| Compound | Symmetry | System | Functional | Remark | Result |
|---|---|---|---|---|---|
| C3 Hf2 Nb2 | C2/m | - | r²SCAN+SOC | doubtful: it includes the strain energy of another functional's geometry | heat of formation -0.91 eV atom⁻¹ |
| Ba2 La1 O6 Ru1 | P-1 | sodium replacing barium (NaBa), sublattice concentration 1/6 | LC-ωPBE | not the ground state | theoretical highest occupied to lowest unoccupied eigenvalue gap 5.300 eV; total spin moment per cell 10 Bohr magnetons; maximum site-projected spin moment 1.968 Bohr magnetons |
| ordered PbSe0.5Te0.5 | R3m | arsenic replacing selenium (AsSe), sublattice concentration 1/7 | DFT (PBEsol) | doubtful | substitutional energy 1.46 eV |
| In1 K3 P2 | Ibam | gallium replacing indium (GaIn), 8.33% Ga doping | rev-vdW-DF2 | - | theoretical largest energy gap near the Fermi level 0.635 eV; theoretical highest occupied to lowest unoccupied eigenvalue gap 0.635 eV |
| ZrNiCuZn | F-43m | Mn substituting for Ni, 1 in 8 | r²SCAN+rVV10 | - | substitutional energy 1.01 eV |
| Ba8 Pt4 Sr1 | P-1 | neutral interstitial barium (Ba_i), 26-atom cell, μi = μi(pure element) | MACE-MPA-0 (machine-learned potential) | - | E_form 1.03 eV |
| (11-20) Ga3 P1 Sb2 surface | P3m1 | thickness t = 6.3 Å | DFT (PBEsol) | - | surface energy γ 0.58 J m⁻² |
| (010) Lu2 O5 Zr1 surface | Cmcm | thickness t = 10.9 Å | hybrid DFT (HSE06) | - | surface energy γ 1.26 J m⁻² |
| ordered InSe0.75S0.25 | - | gallium replacing indium (GaIn) (site 1 of 4) in a sheet, 6.25% Ga doping | HSEsol+SOC | doubtful | E_vac − E_VBM 6.49 eV |
| Ba4 Bi3 Li4 Sb1 | I4mm | - | DFT (r2SCAN) | - | directionally averaged hole effective mass (harmonic mean) 0.209 m₀; enthalpy of mixing ΔH_mix from the P4/nmm end members LiBaBi and LiBaSb 0.928 meV atom⁻¹ |
| Mg4LaCu | P-62m | neutral La vacancy, 54-atom cell, from the pure elements | DFT (PBEsol) | - | E_form 2.61 eV |
| (010) As1 In3 S3 surface | Cm | thickness t = 6.1 Å | hybrid DFT (HSE06) | - | theoretical bandgap energy 1.91 eV |
| Pt5 Sb1 Sc1 | P4/mmm | - | hybrid DFT (HSE06) | - | theoretical bandgap energy 0.00 eV |
| La3Pd2CuIn3 | P31m | neutral Cu-on-In antisite, 27-atom cell, from the pure elements | AM05 | doubtful: it includes the strain energy of another functional's geometry | E_form 1.43 eV |
| Ba3 Cu4 P4 | P-3m1 | arsenic replacing phosphorus (AsP) (3-fold site), sublattice concentration 1/12 | DFT (PBEsol) | - | density of states within about 0.4 eV of the Fermi energy 0.442 states/eV per atom |
| CaNi4Ge6 | I-42m | (100) surface, 9.4 Å film | DFT (PBEsol) | - | surface energy γ 1.26 J m⁻² |